DFT results

With ωB97M-V/SMD//B3LYP-D4, we obtain for wet-chemical oxidation of the Ge-Ge bond in the germanium model cluster GeH(GeH$_{3}$)$_{2}$-GeH$_{3}$ by aqueous peracetic acid containing HF (3 extra explicit H2O, preassociated etchant at 1 mol/L, concerted oxidation) (remark: this method missed its lab check) an electronic energy of the reactant complex relative to the separated reactants of -37.4 kJ/mol and an electronic energy of the product complex relative to the separated reactants of -390.6 kJ/mol. With r2SCAN on HSE06 geometries, we obtain for N on O's site next to Y on Hf's site in HfZrO4 (Pc) (polar orthorhombic phase, Hf and Zr in alternate (001) planes, charge +3, spin 1/2, on the O site with 2 Hf and 1 Zr at a mean 2.11 Å, about C1 symmetry, nucleus: Hf with 7 O at 2.07 to 2.34 Å, 3.19 Å from the atom with the most spin) (remark: the isotropic part lacks core polarization) an isotropic ¹⁷⁷Hf hyperfine coupling a of 22.8 MHz and an axial ¹⁷⁷Hf hyperfine coupling b (A∥ = a + 2b) of 2.82 MHz. With r2SCAN, we obtain for an O atom (bonded to 4 In; 2.56 Å from the defect) at interstitial H (charge +1; as a hydroxyl; nearest metals In at 2.5 Å, In at 2.7 Å, In at 2.7 Å, In at 2.8 Å and In at 2.9 Å) in amorphous In-Ga oxide (In:Ga = 2:1) (remark: such values missed their lab check; a learned potential made the glass) a quadrupole coupling C_Q of ¹⁷O of -2.14 MHz and a field-gradient asymmetry η of 0.74. Calculations on Ir(CH$_{2}$CHCH$_{2}$)$_{2}$(CH$_{2}$CHCH) on Ir(100) with rev-vdW-DF2 (remark: this method missed its lab check) yield a formation energy (against Ir(s), CH4(g) and H2(g)) of 5.79 eV. Calculations on vanadium diffusion by exchange with a vacancy in TiAl$_{3}$ intermetallic (I4/mmm, #139) (V substituting for Al together with an Al vacancy as the initial state, whose lowest-energy solute-vacancy complex places V on an Ti site) with r2SCAN (remark: this method missed its lab check; a lower, disordered structure isn't counted; an upper bound) yield an activation energy of diffusion at a fixed vacancy concentration of 1.08 eV. Calculations on the Co$_\text{Ti}$ defect in anatase (TiO$_{2}$) (charge +2, spin 3/2, about C1 symmetry, nucleus: O with 1 Co at 1.76 Å and 2 Ti at 2.02 to 2.08 Å, 1.76 Å from the atom with the most spin) with PBEsol on HSE06 geometries (remark: a lower, rearranged state exists; another electronic state than HSE06's) yield an isotropic ¹⁷O hyperfine coupling a of -3.78 MHz, an axial ¹⁷O hyperfine coupling b (A∥ = a + 2b) of -12.3 MHz, a quadrupole coupling eQVzz/h of ¹⁷O of -4.02 MHz and a net spin on the atom (in its Voronoi cell) of 0.215 electrons. With HISS, we obtain for N replacing O near the interface of an amorphous HfO$_{2}$ layer on amorphous In$_{3}$GaZn$_{2}$O$_{8}$ (distance to interface 1 = 0.5 Å, in a-HfO$_{2}$, nearest neighbors 2 × Hf, 1 × In, 1 × Zn) (remark: one site in one model; a metastable level in HSE06; includes a wider rearrangement of the stack; not converged with the cell's size; the same calculation in HSE06 missed its lab check) a transition level above valence band of amorphous In3GaZn2O8 (+4/+3) of 2.98 eV, a transition level above valence band of amorphous In3GaZn2O8 (+4/+2) of 2.15 eV, a transition level above valence band of amorphous In3GaZn2O8 (+3/+2) of 1.31 eV and a transition level above valence band of amorphous In3GaZn2O8 (+2/+1) of 1.75 eV. Calculations on the H$_\text{i}$ defect in zinc-blende GaSb (q = -1, n$_{def}$ = 1 × 10²⁰ cm⁻³, no scattering by free carriers) with PBEsol (partly with r2SCAN force constants) + T-matrix and Boltzmann transport (remark: the same calculation in r2SCAN missed its lab check on dopants that give free carriers; the defect's scattering is probably a little low; from a small supercell, whose images affect the defect strongly; the host's gap nearly or wholly closes in this functional) yield a lattice thermal conductivity at 300 K (free paths limited by boundaries to 20 nm) of 3.10 W/(m K), a lattice thermal conductivity at 300 K (free paths limited by boundaries to 100 nm) of 5.63 W/(m K) and a lattice thermal conductivity at 300 K (free paths limited by boundaries to 1000 nm) of 9.75 W/(m K). Calculations on inward diffusion of F at the Mo(111) surface (1.9 F atoms/nm², from its most stable site on the surface to that up to 2.15 Å deep) with r2SCAN+rVV10 + harmonic transition-state theory on rescaled rev-vdW-DF2 geometries and vibrations (remark: not checked against measurements) yield a log10 of the rate constant in s⁻¹ (200 °C) of -51.7, a log10 of the rate constant in s⁻¹ (300 °C) of -40.5 and a log10 of the rate constant in s⁻¹ (400 °C) of -32.6. Calculations on adsorbed MoOCl$_{4}$ on the Si-terminated (110) surface of Mo$_{3}$Si at a preadsorbed Si coverage of 8.9 atoms nm⁻² (cell cross-section 1.35 nm^2) with RPBE//rev-vdW-DF2 (remark: the same calculation in rev-vdW-DF2 missed its lab check on clean surfaces; an adsorbed state may be short-lived; it may split as it lands; it binds differently on the clean surface) yield a change in adsorption energy from the clean surface (positive if weaker) of 0.91 eV. Calculations on Al on Si's site next to Te on Si's site in diamond cubic Si (Fd-3m) (charge 0, spin 1/2, about C3v symmetry) with DD-PBE0 on HSE06 geometries (remark: the cell is far too small for this state) yield a net spin on all the Al atoms of 0.02 electrons, a net spin on all the Si atoms of 0.96 electrons and a net spin on all the Te atoms of 0.03 electrons. With r2SCAN, we obtain for C$_\text{i}$ migration in rhombohedral perovskite LaAlO$_{3}$ (path: the lowest for long-range travel, charge -2) (remark: rough, as the host's stress is far from linear; a rival form or path lies close; not checked against measurements) a lowest principal value of the saddle's elastic dipole less the ground state's orientation average (positive if it expands the crystal) of -3.0 eV, a middle principal value of the saddle's elastic dipole less the ground state's orientation average (positive if it expands the crystal) of 4.5 eV and a highest principal value of the saddle's elastic dipole less the ground state's orientation average (positive if it expands the crystal) of 15.3 eV. Calculations on the Zr$_\text{Zn}$ defect in inverse spinel Zn$_{2}$SnO$_{4}$ (P4$_{1}$22, #91) (substitutional site 4a, coordination number 6 with O ligands, mean bond length at the site 2.13 Å) with HSE06 (remark: a further charge may be stable) yield a highest stable charge of 2 e and a lowest stable charge of 0.00 e. With r2SCAN, we obtain for an O atom (bonded to 1 In and 2 Ga; 3.59 Å from the defect) at interstitial H (charge +1; as a hydroxyl; nearest metals Ga at 2.3 Å, Ga at 2.6 Å, In at 2.7 Å, Zn at 3.0 Å and Ga at 3.2 Å) in amorphous InGaZnO_x (In/Ga/Zn molar ratio 1/4/1) (remark: such values missed their lab check; a learned potential made the glass) a quadrupole coupling C_Q of ¹⁷O of 5.05 MHz and a field-gradient asymmetry η of 0.47. With LAK ΔSCF on r2SCAN geometries, we obtain for an O atom (of a hydroxyl; neighbours Zn at 1.96 Å (which has 4 O), Zn at 2.06 Å (4 O), In at 2.24 Å (5 O); H at 0.979 Å; 0.98 Å from the defect) at interstitial H (charge -1; as a hydroxyl; nearest metals Zn at 2.2 Å, In at 2.3 Å, In at 2.4 Å, In at 2.6 Å and Zn at 2.7 Å) in amorphous In-Zn mixed oxide with a molar In-to-Zn ratio of 2:1 (remark: a learned potential made the glass; it may ionize in a larger cell; metals trap two of the electrons, and in HSE06 such forms are almost never as stable as charge +1; includes a lasting rearrangement of the glass; without the cell's charged background, about 0.2 eV higher per unit of positive charge) a core-level O 1s binding-energy shift (relative to its element's mean in the defect-free film) of 1.73 eV. With HSE06, we obtain for a defect pair of vanadium on the Si site and Mg on the Si site in 4H-SiC (most favourable atomic arrangement for each defect charge) (remark: not checked against measurements) a lowest principal value of the elastic dipole (positive if it expands the crystal) (charge -2, Fermi level at the valence band top) of 11.7 eV, a middle principal value of the elastic dipole (positive if it expands the crystal) (charge -2, Fermi level at the valence band top) of 18.1 eV and a highest principal value of the elastic dipole (positive if it expands the crystal) (charge -2, Fermi level at the valence band top) of 21.8 eV.